## NbNi4Al (F-43m)
LDA results
V/N: 11.8 Å³/atom

## CaIn5O8 (F-43m)
PBEsol results
V/N: 14.3 Å³/atom

## monoclinic Br4 C6 O6 Ru2 (C2/m), at 4 GPa
evGW0@r2SCAN results
theoretical band gap: 4.77 eV

## orthorhombic silver gold sulfide (AgAuS) (Ima2), P1 order with 50% unlike pairs
r2SCAN+D3(BJ) results
electron effective mass m*: 0.13 m₀

## cubic tetracobalt nitride (Co<sub>4</sub>N) (Pm-3m), -1% uniaxial strain along [001]
SevenNet-l3i5 (machine-learned potential) results
E(ε) − E(0): 0.427 meV atom⁻¹
axial stress under uniaxial loading (tensile positive): -1.327 GPa

## monoclinic Ag2 O4 Si1 Zn1 (Pc), -0.8% biaxial strain in the (001) plane
HSE06 results
theoretical band gap: 2.23 eV

## tetragonal scandium gallium oxide (Sc<sub>4</sub>Ga<sub>2</sub>O) (I4/mmm)
PBEsol results
theoretical band gap: 0.00 eV

## ScPtAg2 (P4/mmm)
PBEsol results
Θ<sub>D</sub> (elastic): 208.1 K

## cadmoselite (cadmium selenide), +6.75% shear strain between [0001] and [11-20]
bond-order (force field) results
E(ε) − E(0): 7.310 meV atom⁻¹
tangential stress: 1.290 GPa

## orthorhombic Hf<sub>3</sub>TiRu<sub>2</sub> intermetallic (Amm2)
r²SCAN results
V/N: 17.6 Å³/atom

## cadmium fluoride (CdF<sub>2</sub>), freestanding sheet
r²SCAN results
EA: 4.57 eV

## FeCo3 (P-6m2)
WC results
average DOS within approximately ±0.2 eV of the Fermi level: 1.168 states/eV per atom
average electron speed at the Fermi level: 2.505 10⁵ m/s
spin polarization ratio near the Fermi energy: -28.72 %
maximum local spin moment: 2.123 Bohr magnetons

## rhombohedral La<sub>2</sub>Fe<sub>17</sub> intermetallic (R-3m)
PBEsol results
V/N: 12.9 Å³/atom

## triclinic C<sub>22</sub>H<sub>24</sub>Se<sub>4</sub> (P-1)
r2SCAN+D3(BJ) results
remark: doubtful
electron effective mass m*: 5.34 m₀

## C6F8O4 (P-1), -1.5% uniaxial strain along [100]
rVV10 results
E(ε) − E(0): 0.178 meV atom⁻¹
axial stress under uniaxial loading (tensile positive): -0.329 GPa

## cubic Nb<sub>7</sub>Co intermetallic (Im-3m)
PET-OMat-S (machine-learned potential) results
V/N: 17.3 Å³/atom